Computed values

Q: What does DFT-HSE06 give for a neutral La vacancy in La2Ir4CuAs3 (P-4m2) (30-atom cell)?
A: The DOS near EF (about ±0.4 eV) is 0.318 states/eV per atom.

Task: estimate the HISS result for a neutral La vacancy in LaIrZn (Pnma) (24-atom cell).
Answer: DOS near EF (about ±0.4 eV) 0.347 states/eV per atom

Q: What does DFT-PBEsol give for substitutional Ta on the Hf site (8-fold site) in CuHf₅Pb₃ (P6₃/mcm, no. 193) (5% Ta doping)?
A: The DOS near EF (about ±0.4 eV) is 0.704 states/eV per atom.

Q: What does DFT-HSE06 give for substitutional Mo on the Cu site in Cu₂GeS₃ (Imm2, no. 44) (1 of 10 replaced)?
A: The DOS near EF (about ±0.4 eV) is 0.095 states/eV per atom.

Task: estimate the r²SCAN+rVV10 result for substitutional Al on the Si site (next to 6 Cr and 4 Si) in Cr₃Si₄ (I4/mmm, no. 139) (1 of 20 replaced).
Answer: DOS near EF (about ±0.4 eV) 0.341 states/eV per atom

Task: estimate the mTASK result for substitutional Al on the Zn site in La₂Rh₃Zn (R3̄m, no. 166) (1 of 4 replaced).
Answer: DOS near EF (about ±0.4 eV) 0.393 states/eV per atom

Q: What does DFT-HSE06 give for substitutional Hf on the Zr site in Al₃FeZr₂ (R3̄m, no. 166) (1 of 8 replaced) (remark: doubtful: the run may have ended in a false, metastable or unconverged electronic or spin state)?
A: The DOS near EF (about ±0.4 eV) is 0.530 states/eV per atom, the spin polarisation near the Fermi level is 7.95 %, the cell spin magnetic moment is 10.39 μB and the highest spin moment of any atom is 3.133 μB.

Task: estimate the DFT-HSE06 result for a neutral Ge vacancy (next to 2 Ge and 8 Mo) in Ge₃Mo₈Si₃Ti₂ (P1, no. 1) (32-atom simulation cell).
Answer: DOS near EF (about ±0.4 eV) 0.403 states/eV per atom

Q: What does DFT-PBEsol give for Au₃Bi₂In (Cmcm, no. 63)?
A: The DOS near EF (about ±0.4 eV) is 0.367 states/eV per atom.

Q: What does DFT-r2SCAN give for a neutral Pd-on-Nb antisite (8-fold site) in Ta5Nb4Pd (P4/mmm) (40-atom cell)?
A: The DOS near EF (about ±0.4 eV) is 0.959 states/eV per atom.

Task: estimate the WC result for CoIr₂Ru₃ (P3̄m1, no. 164).
Answer: DOS near EF (about ±0.4 eV) 1.086 states/eV per atom, spin polarisation near the Fermi level -5.21 % and highest spin moment of any atom 1.241 μB

Q: What does DFT-r2SCAN give for Mo substituting for Cr in L12 CrNi3 (Pm-3m) (1 in 8)?
A: The DOS near EF (about ±0.4 eV) is 1.136 states/eV per atom, the spin polarisation near the Fermi level is 56.75 %, the cell spin magnetic moment is 17.09 μB and the highest spin moment of any atom is 2.772 μB.